Computed values

PBEsol run on Ti4Si3Ge in P2/m, neutral point defect V(Ti) (site 1 of 2), supercell of 32 atoms finished: density of states within about 0.4 eV of the Fermi level = 0.630 states/eV per atom